Calculated properties

Hf2SnS6, sheet / HSE06@PBE / calculated widest DOS gap near the Fermi level E$_{F}$ 2.053 eV / calculated energy gap between occupied and unoccupied states 2.053 eV